DFT results

[spin-polarised G0W0 from r2SCAN (with r2SCAN+U's spin-orbit coupling added)] rhombohedral MoBO₃ (R3̄c, no. 167), start: r²SCAN: E_g (r²SCAN+G₀W₀+SOC) = 3.20 eV, conduction band edge spin splitting (r2SCAN+G0W0 with SOC) = 0.00 eV, position of the lowest empty d state relative to the CBM from r²SCAN-based G₀W₀ with spin-orbit coupling = 0.00 eV
[spin-polarised G0W0 from r2SCAN (with r2SCAN+U's spin-orbit coupling added)] hexagonal Ca₃CoN₃ (P6₃/m, no. 176), start: r²SCAN: E_g (r²SCAN+G₀W₀+SOC) = 1.55 eV, conduction band edge spin splitting (r2SCAN+G0W0 with SOC) = 0.00 eV, position of the lowest empty d state relative to the CBM from r²SCAN-based G₀W₀ with spin-orbit coupling = 0.00 eV